First-principles data

Crystal; Space group; Case; Method; Remark; Smallest-magnitude principal value of the ¹⁷O hyperfine tensor [MHz]; ¹⁷O HFC principal value A_ii (second largest in magnitude) [MHz]; ¹⁷O HFC principal value A_ii (greatest in magnitude) [MHz]; Core-polarization contribution to the ¹⁷O isotropic hyperfine coupling constant [MHz]
quartz (silicon dioxide); #154; (C_Si + F_O) complex, charge 0, spin 1/2, about C1 symmetry, nucleus: O with 1 C at 1.37 Å and 1 Si at 1.64 Å, 1.37 Å from the atom with the most spin; hybrid DFT (HSE06); -; 8.68; 9.26; -42.9; 12.6
monoclinic hafnium dioxide; #14; Niᵢ defect, charge -1, spin 1/2, about C1 symmetry, nucleus: O with 1 Ni at 1.99 Å and 3 Hf at 2.12 to 2.16 Å, 1.99 Å from the atom with the most spin; hybrid DFT (HSE06); this charge is never the stable one; -1.33; -2.48; -7.21; 1.03